Computed values

r2SCAN gives trigonal Ag2CuSn (P3m1, No. 156) a mean Fermi velocity of 9.760 10⁵ m/s.
r2SCAN+D3(BJ) gives InB3N2As2 (Imm2) (remark: doubtful) a hole mass (harmonic mean over directions) of 0.546 m_e.